Computed values

According to DFT-r2SCAN, DyAuSn in P6₃mc, No. 186 has an elastic constant (C11) of 164 GPa, an elastic constant (C12) of 86.1 GPa, an elastic constant (C13) of 45.0 GPa, an elastic constant (C33) of 126 GPa and an elastic constant (C44) of 55.6 GPa.
At the DFT-r2SCAN level, Zn2V2O7 in P-1 shows an elastic constant (C45) of 1.8 GPa, an elastic constant (C46) of -1.8 GPa and an elastic constant (C56) of 2.2 GPa.
According to DFT-r2SCAN, BaSr(SeO₄)₂ in R-3, No. 148 has an elastic constant (C11) of 75.4 GPa, an elastic constant (C12) of 39.4 GPa, an elastic constant (C13) of 34.6 GPa, an elastic constant (C33) of 50.6 GPa, an elastic constant (C44) of 32.6 GPa and an elastic constant (C14) of 11.0 GPa.
According to DFT-r2SCAN, Mg₂ZnAsN in P4/mmm, No. 123 has an elastic constant (C11) of 176 GPa, an elastic constant (C12) of 50.5 GPa, an elastic constant (C13) of 68.5 GPa, an elastic constant (C33) of 196 GPa, an elastic constant (C44) of 71.7 GPa and an elastic constant (C66) of 76.9 GPa.
According to r²SCAN+rVV10, C₇H₆S₅ in P-1, No. 2 has an elastic constant (C44) of 10.3 GPa, an elastic constant (C55) of 3.3 GPa, an elastic constant (C66) of 4.2 GPa, an elastic constant (C14) of 0.5 GPa, an elastic constant (C15) of 0.4 GPa and an elastic constant (C16) of 0.1 GPa.
At the DFT-r2SCAN level, CaFeB4 in Pbam shows an elastic constant (C44) of 180 GPa, an elastic constant (C55) of 180 GPa and an elastic constant (C66) of 204 GPa.
At the r²SCAN+rVV10 level, C₇H₈KNO₃ in P2₁/c, No. 14 shows an elastic constant (C44) of 12.5 GPa, an elastic constant (C55) of 6.3 GPa, an elastic constant (C66) of 5.7 GPa, an elastic constant (C15) of -3.5 GPa, an elastic constant (C25) of 1.4 GPa and an elastic constant (C35) of 1.0 GPa.
At the DFT-r2SCAN level, TiCo₈ in I4/mmm, No. 139 shows an elastic constant (C11) of 338 GPa, an elastic constant (C12) of 87.5 GPa, an elastic constant (C13) of 163 GPa, an elastic constant (C33) of 250 GPa, an elastic constant (C44) of 135 GPa and an elastic constant (C66) of 45.4 GPa.
According to DFT-r2SCAN, pyrochlore Hg₂Os₂O₇ has an elastic constant (C11) of 285 GPa, an elastic constant (C12) of 145 GPa and an elastic constant (C44) of 99.3 GPa.
According to DFT-r2SCAN, CaB₄S₇ in Pmn2₁, No. 31 has an elastic constant (C11) of 114 GPa, an elastic constant (C12) of 26.0 GPa, an elastic constant (C13) of 24.4 GPa, an elastic constant (C22) of 147 GPa, an elastic constant (C23) of 11.0 GPa and an elastic constant (C33) of 153 GPa.
According to DFT-r2SCAN, TiAuSn in P6₃mc, No. 186 has an elastic constant (C11) of 188 GPa, an elastic constant (C12) of 116 GPa, an elastic constant (C13) of 63.3 GPa, an elastic constant (C33) of 73.3 GPa and an elastic constant (C44) of 33.0 GPa.
According to DFT-r2SCAN, Pt₃Zn₂Al in Cmmm, No. 65 has an elastic constant (C44) of 80.8 GPa, an elastic constant (C55) of 81.8 GPa and an elastic constant (C66) of 128 GPa.